Formula & Case & Theory & Remark & E_ads = E(surface + reactant) − E(surface) − E(reactant) [eV] & E(separated products) − E(separated reactants) [eV] \\
\hline
a-SiO2 (4.1 OH/nm²) & etch step (*O)SiF3 + H(g) → *OH + SiF3(g) (H• breaking the last Si-O back bond, from the O side; once the site has reacted with 2 HF), Si site with starting neighbours F 1.56 Å, F 1.57 Å, F 1.57 Å, O 1.60 Å, the 1.60 Å bond being cleaved, cell area 1.45 nm² & r2SCAN+rVV10 & not checked against measurements; one patch of a glass that a learned potential made; one site of one small amorphous model; the surface is metastable, as it has a lower form & -0.09 & 0.82 \\